DFT results

| crystal | symmetry | theory | result |
|---|---|---|---|
| Mg2UMoO6 | R3 | r²SCAN+U shifted to the HSE06 gap | no(589 nm) 2.35; refractive index nc at 589 nm 2.39 |
| BaCeNiS3 | Cmcm | r²SCAN shifted to the HSE06 gap | na(589 nm) 2.85; index of refraction for b-polarized light (589 nm) 3.01; refractive index nc at 589 nm 3.21 |
| Cd₃Te₂S | P3m1, trigonal | r²SCAN+rVV10 shifted to the HSE06 gap | no(589 nm) 2.72; refractive index nc at 589 nm 2.83 |
| SrBiBS4 | P21/m | r²SCAN shifted to the HSE06 gap + SOC | refractive index at 589 nm normal to the ab plane 3.18; na(589 nm) 3.42; index of refraction for b-polarized light (589 nm) 3.48 |
| U(C₂O₄)₂·2H₂O | C2/c, monoclinic | r²SCAN+rVV10 shifted to the HSE06 gap | index of refraction at 589 nm approximately perpendicular to the bc-plane 1.59; index of refraction for b-polarized light (589 nm) 1.74; principal index of refraction at λ = 589 nm with vibration direction 4° from c 1.78 |
| Tl(H2)(SeH) | P21/c | r²SCAN+rVV10 shifted to the HSE06 gap | index of refraction for b-polarized light (589 nm) 2.46; refractive index for 589 nm light polarised at an angle of 7° to the a-axis 2.47; 589 nm index of refraction with vibration direction nearly normal to (001) 2.59 |
| CsBeCrS3 | Cmcm | r²SCAN shifted to the HSE06 gap | na(589 nm) 2.67; index of refraction for b-polarized light (589 nm) 2.35; refractive index nc at 589 nm 2.78 |
| Tl2NiCl3F | Immm | r²SCAN+U shifted to the HSE06 gap | na(589 nm) 2.06; index of refraction for b-polarized light (589 nm) 2.12; refractive index nc at 589 nm 2.09 |